DFT results

compound & space group & functional & volume [Å³/atom] \\
\hline
Th2RuCl2 & R-3m, #166 & r2SCAN+rVV10 & 28 \\
La23Mg4Rh7 & P6_3mc, #186 & DFT-r2SCAN & 31 \\